When Ga vacancy point defect near the junction of GaN(0001) and Al0.5Ga0.5N lattice-coherent with it in the plane (in GaN, 6.2 Å from interface 1 (GaN (0001), Ga face, against Al0.5Ga0.5N), 4 N neighbours) is calculated with HSE06 (remark: one site in one model; a metastable level; the defect moves or rebonds away from this site; a broken-symmetry spin state; this method missed its lab check; includes rebonding), the vertical level above valence band of GaN (charge +2 to +1) is 2.00 eV, the relaxation energy after the vertical transition (charge +2 to +1) is 1.03 eV and the mass-weighted displacement ΔQ between the charge states (+2/+1) is 12.0 amu^½ Å. When near-interfacial oxygen vacancy in the SiO2/GaN(1-100) system (at a depth of 5.4 Å in amorphous SiO2 from interface 1, 2-fold coordinated by Si) is calculated with HSE06 (remark: one site in one model; a metastable level; this method missed its lab check), the vertical level above valence band of GaN (charge +1 to 0) is 2.21 eV, the relaxation energy after the vertical transition (charge +1 to 0) is 2.07 eV and the mass-weighted displacement ΔQ between the charge states (+1/0) is 2.3 amu^½ Å. When a Ga vacancy near the interface of a HfO2 layer on a GaN(0001) substrate (0.9-Å depth in GaN relative to interface 1, (0001) (Ga-polar) GaN face adjoining HfO2, bonded to 3 N plus 1 O atoms) is calculated with HSE06 (remark: one site in one model; the defect moves or rebonds away from this site; includes a wider rearrangement of the stack; not converged with the cell's size; this method missed its lab check), the vertical level above valence band of GaN (charge +4 to +3) is 1.60 eV, the relaxation energy after the vertical transition (charge +4 to +3) is 0.81 eV, the vertical level above valence band of GaN (charge +3 to +4) is -0.01 eV, the relaxation energy after the vertical transition (charge +3 to +4) is 0.80 eV and the mass-weighted displacement ΔQ between the charge states (+4/+3) is 2.8 amu^½ Å.